Computed values

r2SCAN gives Ca2Ag2Sn2Te5 in P3m1 an electronic part of the relative permittivity (ε_el) of 13.83, a lowest optical phonon frequency ω_opt(Γ) of 22 cm-1 and a highest phonon frequency at Γ with the non-analytical term correction of 214 cm-1.